Calculated properties

When NbZrCN (space group Pmma, #51) is calculated with HSE03+SOC, the calculated band gap is 0.00 eV.
We ran r2SCAN+D3(BJ) on GaAlSe2Te (space group R3m, #160) (remark: doubtful) and found that its calculated band gap is 0.40 eV.